Crystal; System; Theory; Remark; Mean static dielectric constant at fixed strain; Static permittivity normal to the film (at fixed strain, with its long axis at about 45° to the film's normal, its twofold axis in the film's plane and the normal within its obtuse angle); one third of the trace of the optical dielectric tensor; ε_min^S (static, smallest principal value); Middle principal static relative permittivity at fixed strain; Highest principal static relative permittivity at constant strain
m-HfO2 (P21/c); +3% biaxial strain relative to the polar phase's (101) plane, lowest-energy orientation for this phase; GGA-PBEsol; not checked against measurements; 18.3; 19.8; 5.08; 15.1; 18.8; 21.0